CaCu2Sn2 (space group Cmcm)
functional: r2SCAN-L
density of states N(E) averaged over approximately EF ± 0.2 eV: 0.351 states/eV per atom
energy relative to the C2/m phase: 34.99 meV atom⁻¹

Ag₃BiSe₄ (space group Pc)
functional: r2SCAN meta-GGA
V/N: 28 Å³/atom

wurtzite cadmium(II) oxide, +2% [112̄0] uniaxial strain
functional: HSE06 hybrid DFT
calculated band gap: 1.1 eV
experiment: CdO (Fm-3m): optical gap = 2.3 eV (undoped)

As4N6O (space group Pnnm)
functional: r2SCAN+D4
remark: doubtful
direction-averaged hole mass mh (harmonic mean): 3.992 m_0

Tl₂HgSnS₄ (space group C2), lattice parameters set to Cs₂HgSnS₄ values
functional: rSCAN
remark: doubtful
direction-averaged hole mass mh (harmonic mean): 1.030 m_0

MoWN₄ (space group P6̄m2), under biaxial strain of +3% in the (112̄0) plane
functional: revTPSS
direction-averaged hole mass mh (harmonic mean): 0.426 m_0

NbIrGa₅ (space group P4/mmm), under 15 GPa pressure
functional: r2SCAN meta-GGA
V/N: 15 Å³/atom

SnGeO₄ (space group Cmmm)
functional: SevenNet-0 (machine-learned potential)
ΔHf: -1.6 eV/atom

SnPbTi₂O₆ (space group Amm2)
functional: MACE-MPA-0 (machine-learned potential)
lowest optical phonon frequency at Γ (imaginary shown as negative): 11.71 cm-1

LaLu₂Co₂B₂O₃ (space group I4/mmm)
functional: r2SCAN meta-GGA
ΔHf: -1.9 eV/atom

PbMn₂SeTe₂ (space group P3m1)
functional: HSE06 hybrid DFT
remark: not the ground state
calculated band gap: 1.1 eV

Au2Pd3NiIn2 (space group Amm2)
functional: DFT (PBEsol)
Debye temperature from elastic constants: 260.1 K

Sn₃Ge₅Se₈ (space group Cm)
functional: PET-MAD-S 1.6 (machine-learned potential)
remark: doubtful: it relaxed to a cell whose proportions differ from the given one's by over 8%
lowest optical phonon frequency at Γ (imaginary shown as negative): 28.72 cm-1

Nb₂MoO₈ (space group Cmm2)
functional: v2-sregTM
direction-averaged hole mass mh (harmonic mean): 2.291 m_0
median optical transition energy: 5.213 eV

NaBaLaBr₆ (space group P3)
functional: PET-MAD-S 1.6 (machine-learned potential)
bulk modulus K: 31 GPa

InAlPAs (space group Pmm2)
functional: DFT (PBEsol)
lattice parameter a: 4.068 angstrom
b lattice parameter: 4.094 angstrom
lattice parameter c: 5.771 angstrom
theoretical density: 4.280 g/cm³
⟨dNN⟩: 2.451 angstrom
shortest P–neighbor distance in the first coordination shell: 2.400 angstrom

TaOF₂ (space group P4/mmm)
functional: r2SCAN meta-GGA
Debye temperature from elastic constants: 368.8 K

V₄CrSi₃ (space group I4/mcm)
functional: DFT (PBEsol)
V/N: 12 Å³/atom

Nb₂Mo₂AgCu₃ (space group P4mm), under biaxial strain of -0.8% in the (001) plane
functional: TM
density of states N(E) averaged over approximately EF ± 0.2 eV: 0.817 states/eV per atom

WMo3S6Se2 (space group Imm2)
functional: GFN1-xTB (tight binding)
remark: doubtful: it relaxed to a cell whose proportions differ from the given one's by over 8%
direction-averaged hole mass mh (harmonic mean): 1.223 m_0
Hill shear modulus: 28.26 GPa
modulus of elasticity (Hill average): 72.09 GPa
νH: 0.276

In₅GaSe₆ (space group Cm), (001) in-plane biaxial strain of +2%, no out-of-plane cell relaxation
functional: rev-vdW-DF2
energy relative to the unstrained structure: 5.679 meV atom⁻¹
mean in-plane stress (negative in compression): 1.550 GPa

SiCl₃ (space group R3̄), under 0.5 GPa pressure
functional: TASK
calculated minimum vertical band gap: 6.591 eV

InAl3Se4 (space group P63mc), on the lattice of InAl3Te4
functional: PBEsol+D3(BJ)
calculated minimum vertical band gap: 0.520 eV

chalcopyrite CuBSe2 (space group I-42d), +1% biaxial strain in the (100) plane
functional: GLLB-SC
calculated band gap: 2.8 eV